Q: What does RPBE give for an O vacancy near the interface of amorphous La2O3 on amorphous SiO2 (5.9 Å into the amorphous SiO2 from interface 1, total charge 0, reaction: Si-Si + HF → Si-F + H-Si) (remark: one path at one site in one model; an end point may not be fully relaxed; not checked against measurements)?
A: The energy of the initial state relative to the neutral site alone and HF in the gas is 0.08 eV, the energy of the transition state relative to the neutral site alone and HF in the gas is 1.05 eV and the energy of the final state relative to the neutral site alone and HF in the gas is -1.49 eV.

Q: What does r2SCAN+rVV10 give for a normally bonded Si-Si pair near the interface between SiO$_2$ and the (001) face of Si$_{0.75}$Ge$_{0.25}$ constrained to the Si in-plane lattice parameter (1.5 Å into the Si0.75Ge0.25 from interface 1, total charge 0, reaction: Si-Si + HF → Si-F + H-Si) (remark: one path at one site in one model; not checked against measurements)?
A: The energy of the initial state relative to the neutral site alone and HF in the gas is 1.18 eV, the energy of the transition state relative to the neutral site alone and HF in the gas is 1.29 eV and the energy of the final state relative to the neutral site alone and HF in the gas is -0.51 eV.

Q: What does r²SCAN give for an O vacancy near the interface of nitrided SiO2 on the polar faces of 4H-SiC (5.6 Å into the amorphous SiO2 from interface 1, the Si face, (0001), of 4H-SiC against nitrided SiO2, total charge 0, reaction: Si-Si + HF → Si-F + H-Si) (remark: one path at one site in one model; may include a change elsewhere in the stack; not checked against measurements)?
A: The energy of the initial state relative to the neutral site alone and HF in the gas is -0.37 eV and the energy of the final state relative to the neutral site alone and HF in the gas is -3.03 eV.

Task: estimate the HISS result for an O vacancy near the SiO$_2$/polar-GaN interfaces (6.1 Å into the amorphous SiO2 from interface 1, the Ga face, (0001), of GaN against SiO2, total charge 0, reaction: Si-Si + HF → Si-F + H-Si) (remark: one path at one site in one model; may include a change elsewhere in the stack; not checked against measurements).
Answer: energy of the initial state relative to the neutral site alone and HF in the gas -0.04 eV, energy of the transition state relative to the neutral site alone and HF in the gas 1.11 eV and energy of the final state relative to the neutral site alone and HF in the gas -3.21 eV